| Formula | Space group | Functional | Remark | E_f [eV per atom] |
|---|---|---|---|---|
| TlAsP2O6 | P21, no. 4 | r2SCAN meta-GGA | doubtful: it includes the strain energy of another functional's geometry | -1.61 |
| Ti3Pb | Cmcm | PET-OMat-S (machine-learned potential) | - | -0.07 |